Simulation summary

[rev-vdW-DF2] Mo in place of one Si atom 5.1 Å below the Si-terminated C49-TiSi2(021) surface, axes a < c < b (remark: the real surface would probably be partly covered by its own adatoms): vertical offset of Mo above the highest atoms of the clean substrate = -4.97 Å, Mo offset from the lattice site = 0.13 Å, shortest Mo–Si distance = 2.55 Å, shortest Mo–Ti distance = 2.65 Å, Bader effective charge of Mo = -0.08 e, max. host atom displacement = 0.29 Å